{"compound": "ferroelectric orthorhombic HfO₂", "system": "Y_Hf–Ta_Hf complex, lowest-energy structure taken separately for each charge", "method": "HSE06 hybrid DFT", "remark": "the supercell may bias an open shell's anisotropy; not checked against measurements", "transition level above the valence band top at a hydrostatic volume change of -1.5% (0/-1) [eV]": 4.865, "transition level above the valence band top at a hydrostatic volume change of +1.5% (0/-1) [eV]": 4.775, "transition level above the valence band top at -2% biaxial strain in the (001) plane (0/-1) [eV]": 4.855, "transition level above the valence band top at +2% biaxial strain in the (001) plane (0/-1) [eV]": 4.800, "transition level above the valence band top at -1% strain under uniaxial stress along [100] (0/-1) [eV]": 4.785, "transition level above the valence band top at +1% strain under uniaxial stress along [100] (0/-1) [eV]": 4.845}
{"compound": "α-Al2O3", "space_group": "R-3c", "system": "Ca on Al's site next to Ca on Al's site, in its lowest form at each charge", "method": "HSE06 hybrid DFT", "remark": "the supercell may bias an open shell's anisotropy; not checked against measurements", "transition level above the valence band top at a hydrostatic volume change of -1.5% (0/-1) [eV]": 1.462, "transition level above the valence band top at a hydrostatic volume change of +1.5% (0/-1) [eV]": 1.526, "transition level above the valence band top at -2% biaxial strain in the (001) plane (0/-1) [eV]": 1.400, "transition level above the valence band top at +2% biaxial strain in the (001) plane (0/-1) [eV]": 1.393, "transition level above the valence band top at -1% strain under uniaxial stress along [100] in the most favourable orientation (0/-1) [eV]": 1.486, "transition level above the valence band top at +1% strain under uniaxial stress along [100] in the most favourable orientation (0/-1) [eV]": 1.480}
{"compound": "hexagonal GaN", "system": "Ca_Ga–Ca_Ga complex, lowest-energy structure taken separately for each charge", "method": "HSE06 hybrid DFT", "remark": "the pair may not be bound; not checked against measurements", "transition level above the valence band top at a hydrostatic volume change of -1.5% (-1/-2) [eV]": 1.282, "transition level above the valence band top at a hydrostatic volume change of +1.5% (-1/-2) [eV]": 1.263, "transition level above the valence band top at -2% biaxial strain in the (001) plane (-1/-2) [eV]": 1.223, "transition level above the valence band top at +2% biaxial strain in the (001) plane (-1/-2) [eV]": 1.195, "transition level above the valence band top at -1% strain under uniaxial stress along [100] in the most favourable orientation (-1/-2) [eV]": 1.229, "transition level above the valence band top at +1% strain under uniaxial stress along [100] in the most favourable orientation (-1/-2) [eV]": 1.247}
{"compound": "wurtzite AlN", "system": "Hf_Al–Ca_Al complex, lowest-energy structure taken separately for each charge", "method": "HSE06 hybrid DFT", "remark": "not checked against measurements", "transition level above the valence band top at a hydrostatic volume change of -1.5% (0/-1) [eV]": 5.364, "transition level above the valence band top at a hydrostatic volume change of +1.5% (0/-1) [eV]": 5.285, "transition level above the valence band top at -2% biaxial strain in the (001) plane (0/-1) [eV]": 5.550, "transition level above the valence band top at +2% biaxial strain in the (001) plane (0/-1) [eV]": 5.079, "transition level above the valence band top at -1% strain under uniaxial stress along [100] in the most favourable orientation (0/-1) [eV]": 5.363, "transition level above the valence band top at +1% strain under uniaxial stress along [100] in the most favourable orientation (0/-1) [eV]": 5.276}